DFT results

Q: What does DFT (r2SCAN) give for the Gd$_{Ti}$ defect in tetragonal SrTiO$_{3}$ (sublattice concentration 1/8)?
A: The total magnetic moment per cell is 6 Bohr magnetons and the largest local magnetic moment (spin contribution) is 6.642 Bohr magnetons.